At the r2SCAN level, an O atom (bonded to 1 In and 2 Zn; 3.97 Å from the defect) at interstitial H (charge +1; as a hydroxyl; nearest metals Zn at 2.4 Å, Zn at 2.6 Å, Zn at 2.9 Å, In at 2.9 Å and In at 3.4 Å) in amorphous oxide with a metal composition of In:Ga:Zn = 1:1:2 (remark: not checked against measurements; a learned potential made the glass; without the cell's charged background, about 0.2 eV higher per unit of positive charge; with the core hole its sign may differ) shows an initial-state chemical shift of the O 1s binding energy from its mean in the defect-free film of -0.32 eV and a ΔEB(O 1s, initial state) with respect to the same site in the defect-free cell of 0.06 eV.